Simulation summary

In experiments on ZnAs2 (P21/c), the band gap is 0.92 eV.
Q: What does DFT-HSE06 give for monoclinic ZnAs₂?
A: The calculated smallest direct gap is 0.94 eV.

Task: estimate the DFT-r2SCAN result for triclinic K₂Mn₃O₇ in P1̄, no. 2.
Answer: bulk elastic modulus 87 GPa

Q: What does derived from VASP (r2SCAN) and from the RPA on formation and cohesion (on r2SCAN's orbitals) give for chalcopyrite CuGaS₂?
A: The random-phase approximation energy of formation relative to the DFT value is -0.027 eV/atom.

Q: What does DFT-HSE06 give for orthorhombic Sr₂Fe(CN)₂ in Ibam, no. 72?
A: The calculated smallest direct gap is 1.61 eV and the calculated band gap with SOC is 1.46 eV.

Q: What does r2SCAN+U give for FeNbO4 in C2/m?
A: The crystallographic density D_x is 4.60 g/cm^3 and the ΔE vs. competing phases is -17 meV/atom.

Q: What does DFT-HSE06 give for tetragonal Ruddlesden-Popper Sr₃Hf₂O₇?
A: The calculated electronic band gap is 5.3 eV.

When Ca2SnO4 (Pbam) is measured, the band gap is 5.05 eV.
Q: What does DFT-HSE06 give for orthorhombic Ca₂SnO₄ in Pbam, no. 55?
A: The calculated smallest direct gap is 4.57 eV.

Task: estimate the diffusion Monte Carlo on cohesion (with LDA's fixed nodes) result for mullite-type Al₅O₆(BO₃).
Answer: atomisation energy per atom calculated with diffusion QMC 6.50 eV/atom

Q: What does PBEsol+DMFT at 600 K with a fixed double counting, paramagnetic give for orthorhombic ZrMnB₄ in Pbam, no. 55?
A: The DMFT spectral gap in the paramagnetic state is 0.0 eV, the ratio of the DMFT effective mass to the band mass is 1.50, the Sommerfeld coefficient γ per formula unit from DMFT is 7.4 mJ/(mol K²), the maximum root-mean-square z component of the instantaneous local moment in DMFT is 1.95 Bohr magnetons and the DMFT local moment m_loc on long timescales is 0.56 Bohr magnetons.

Q: What does r2SCANh give for rhombohedral Li₄Fe₃GaO₈ in R3̄m, no. 166?
A: The crystallographic density D_x is 4.56 g/cm^3 and the ΔE vs. competing phases is 38 meV/atom.

Task: estimate the r2SCAN+rVV10 result for monoclinic ordered CuGaTe₁.₅Se₀.₅ in C2, no. 5.
Answer: net magnetic moment μ 0.0 μB/atom

Task: estimate the DFT-r2SCAN result for hexagonal CaAgAs in P6̄2m, no. 189.
Answer: net magnetic moment μ 0.0 μB/atom